Calculated properties

Crystal, Space group, Case, Theory, Remark, Result
"interstitial Y impurity in hydrogenated silicon carbonitride dielectric (amorphous SiCN:H, [H] = 21 at.%)", -, Fermi level at the middle of the band gap, r2SCAN+rVV10 on r2SCAN geometries, not checked against measurements; the glass is a bond-switching model; the guest binds to a flaw of the glass in some cells, preferred charge state 1 e
amorphous LaAlO3, -, "one N2 molecule, at one cell's lowest site, centred 2.39 Å from the nearest atom of the undisturbed glass, closest contact N to Al 2.25 Å", PBE0-D3(BJ) on r2SCAN+rVV10 geometries, not checked against measurements; a learned potential made the glass; bonds of the glass change, "solution energy E_sol (gas-phase reference, negative = bound) 0.66 eV"
diamond cubic Si, Fd-3m, "Zn on Si's site next to interstitial Cr, net spin 3 μB at charge +1 and 4 μB at charge 0", DD-r2SCAN, such values missed their lab check, "energy released on relaxing charge state +1 from the equilibrium geometry of charge state 0 to its own 0.09 eV; dimensionless Huang–Rhys coupling constant S for the defect relaxing in charge state +1 from its charge 0 geometry 4.1; effective phonon energy at charge +1, +1/0 configuration coordinate 21 meV; energy released on relaxing charge state 0 from the equilibrium geometry of charge state +1 to its own 0.09 eV; dimensionless Huang–Rhys coupling constant S for the defect relaxing in charge state 0 from its charge +1 geometry 4.0; effective phonon energy at charge 0, +1/0 configuration coordinate 22 meV"
amorphous In-Ga oxide (In:Ga = 1:5), -, "Ga atom (with a share of the trapped electrons; neighbours O at 1.85, 1.91 and 1.92 Å; nearest metal Ga at 2.42 Å; 1.53 Å from the defect) at an O vacancy (charge 0; the missing O was bonded to 3 Ga; nearest metals Ga at 1.5 Å, Ga at 1.6 Å, Ga at 2.3 Å, In at 3.5 Å and Ga at 3.7 Å)", r2SCAN, not checked against measurements; a learned potential made the glass; with the core hole its sign may differ, initial-state chemical shift of the Ga 1s binding energy from its mean in the defect-free film 0.23 eV; defect-induced initial-state shift in the Ga 1s binding energy of the same atom 0.18 eV
gas-phase dissociative ionization e⁻ + Co(C2Me2)(CO)2(NO) → Co(CO)2(NO) + MeC≡CMe⁺ + 2 e⁻, -, C2Me2: 2-butyne, ωB97M-V//ωB97X-D3(BJ), not checked against measurements; spin-contaminated, thermochemical threshold at 0 K 10.05 eV
amorphous gallium zinc oxide with an atomic Ga:Zn ratio of 1:5, -, "O atom (bonded to 1 Ga and 3 Zn; 2.82 Å from the defect) at an O vacancy with one H 2.6 Å away (charge -1; as H on metal; the missing O was bonded to 1 Ga and 2 Zn; the metals nearest to the vacant site are Zn at 1.4 Å, Zn at 1.5 Å, Zn at 1.8 Å, Ga at 2.5 Å and Zn at 2.9 Å)", HSE06 on r2SCAN geometries, "such values missed their lab check; a learned potential made the glass; it may ionize in a larger cell; metals trap two of the electrons, and in HSE06 such forms are almost never as stable as charge +1", oxygen-17 quadrupolar coupling C_Q -2.43 MHz
hydrolytic cleavage of the silicon–oxygen bond of the SiO2 model compound Si(OSiH3)2(OH)-OH facilitated by aqueous H3PO4, -, "explicit solvation by 3 further H2O, 1 mol dm⁻³ etchant, by an associative mechanism", ωB97M-V/SMD//B3LYP-D4, this method missed its lab check, ΔG(separated reactants → reactant complex) at 25 °C 11.1 kJ/mol; G(TS1) − G(separated reactants) for Si–O formation at 25 °C 68.6 kJ/mol; Gibbs free energy change for forming the intermediate adduct from the separated reactants at 25 °C 67.2 kJ/mol; G(TS2) − ΣG(isolated reactants) for Si–O bond breaking with 2 H transfers at 25 °C 80.6 kJ/mol; G(product complex) − G(separated reactants) at 25 °C 26.9 kJ/mol
(0001) face of beta-Si3N4 bearing 6.0 fluorine atoms and 6.0 NH groups per square nanometer, -, "etch step (*N)2(*NH)SiF + HF(g) + H2O(g) → (*N)(*NH)SiF2 + *NH + H2O(g) (HF breaking the Si-N back bond (to *N), with H2O as the proton's relay), cell area 1.50 nm²", r2SCAN+rVV10, -, newly formed Si–F bond distance in the product state 1.59 Å; newly formed N–H bond distance in the product state 1.01 Å
the reaction Co(tmeda)Cl2(g) + 3 AlH(CH3)2(g) → CoAl(s) + 2 AlH(CH3)Cl(g) + 4 C2H4(g) + 2 HCN(g) + 11/2 H2(g), -, tmeda: tetramethylethylenediamine, RPBE//rev-vdW-DF2, "this method missed its lab check, putting depositions too far uphill", reaction energy from total electronic energies 2.90 eV; Gibbs free energy change at 200 °C for gaseous reactants and products each at 1 bar -4.42 eV; Gibbs free energy change at 300 °C for gaseous reactants and products each at 1 bar -5.67 eV; Gibbs free energy change at 400 °C for gaseous reactants and products each at 1 bar -6.92 eV
"zinc-blende ZnS(110) with 1 ML of H2S (one per surface Zn), one-third dissociated into SH and H", -, "band of the S-H stretch of weakly hydrogen-bonded SH bonded to three Zn (one mode per cell) at the reacting site after the step S-H* + HfCl4 → S-HfCl3* + HCl, 1.2 nm² surface cell", rev-vdW-DF2, the product may have lower forms, average interatomic distance in the bonds that stretch 1.380 Å
"silicon (amorphous, hydrogenated, 10 at.% H, cell formula H12Si108)", -, "reaction Si-H + HCl → Si-Cl + H2 of one molecule with one Si-H bond, bond length 1.49 Å at one typical site, Si under attack bonded to 2 H and 2 Si, leaving H to 1 Si", r2SCAN+rVV10, "barely checked against measurements; a learned potential made the glass; probably about 0.2 eV too low, to judge by coupled cluster on molecules", reaction barrier measured from the molecule's most stable state beside the bond 0.07 eV
transport of a substitutional Cl atom with an accompanying vacancy on the Al sublattice along the Σ3 (111)[1-10] symmetric tilt grain boundary of CsCl-prototype RhAl, -, -, RPBE, not checked against measurements, segregation energy referenced to the identical defect in bulk RhAl (negative values favor segregation) -1.63 eV